amorphous Si3N4 surface with 4.3 NH2 nm⁻² and 4.3 NH nm⁻², reaction N-H* + HfCp(NMe2)3 → N-Hf(C5H5)(NMe2)2* + HNMe2 (HfCp(NMe2)3 = (cyclopentadienyl)tris(dimethylamido)hafnium) at a full inhibitor layer of CF3COOH (bound by CF3COOH + NH2* → C2O2F3* + NH3; 3.4 per nm²), 1.16 nm² surface unit cell, gas-phase pressure of 10 Pa
functional: transition-state theory on r²SCAN+rVV10
remark: not checked against measurements; from a constrained structure, not a true saddle; its edge-sharing tetrahedra may be unusually reactive; one patch of a glass that a learned potential made; the slab has a lower form; with estimated vibrations
Arrhenius activation energy of the reaction from the adsorbed state (250 °C): 2.42 eV
log10 of the prefactor of the reaction from the adsorbed state in s⁻¹ (250 °C): 11.0
log10 of the rate constant of the reaction from the adsorbed state in s⁻¹ (250 °C): -12.3
log10 of the reaction probability per collision (250 °C): -24.4

non-crystalline Ta2O5 with 4.7 surface OH groups per square nanometer, reaction O-H* + MoO2Cl2 → O-MoO2Cl* + HCl at a full inhibitor layer of butanethiol (bound by BuSH + OH* → C4H9S* + H2O; 3.1 per nm²), less one molecule per cell,, 1.27 nm² surface unit cell, gas-phase pressure of 10 Pa
functional: transition-state theory on optB88-vdW//r²SCAN+rVV10
remark: not checked against measurements; an unconfirmed saddle; one patch of a glass that a learned potential made; the slab has a lower form; with estimated vibrations
Arrhenius activation energy of the reaction from the adsorbed state (400 °C): 0.54 eV
log10 of the rate constant of the reaction from the adsorbed state in s⁻¹ (400 °C): 9.2
log10 of the reverse rate constant in s⁻¹ (400 °C): 12.3
log10 of the reaction probability per collision (400 °C): -1.0